aqueous reaction of the OH⁻ ion with Zr(OH)₃-NHZr(OH)₃ (a model cluster for the oxidised surface of zirconium nitride) that breaks the Zr–N bond, 3 further explicit waters, etchant at 1 mol/L, hydrolysis; ωB97M-V/SMD//B3LYP-D4 (remark: this method missed its lab check; includes the metal's uptake of water; the metal may hold too few waters; forms with a further bridge, which can be much lower, were left out); Gibbs energy of the reactant complex relative to the separated reactants (25 °C) -188.8 kJ/mol; Gibbs energy of the transition state relative to the separated reactants (Zr-N breaks, 25 °C) -130.9 kJ/mol; Gibbs energy of the product complex relative to the separated reactants (25 °C) -219.8 kJ/mol
Si atom migration along the coincidence-matched Rh(111)/TiN(111) heterointerface with N-terminated TiN, matched at 16:13 surface cells, rotated by 13.9°, TiN strained by -0.4% and -0.4%; RPBE (remark: the same calculation in r2SCAN missed its lab check; an idealized interface); energy of the substitutional Si above the most stable state of Si there 0.00 eV; energy of the pair of substitutional Si and a vacancy on Rh sites above the most stable state of Si there 0.23 eV
α-Al₂O₃ in R-3c, Niᵢ center, net spin 0 μB at charge 0 and 1 μB at charge -1; DD-r2SCAN (remark: one charge is never the lowest (negative U); from an extrapolated curve; such values missed their lab check); relaxation energy (charge -1, from the geometry of charge 0) 1.81 eV; Huang Rhys factor (charge -1, from the geometry of charge 0) 46
a-InZnO (In:Zn = 5:1), In atom (bonded to 6 O at 2.13 to 2.28 Å) (the higher in coupling of 2 such), defect-free, quenched sample 5; LAK on r2SCAN geometries (remark: such values missed their lab check, which had only other elements; a learned potential made the glass); quadrupole coupling C_Q of ¹¹⁵In 202 MHz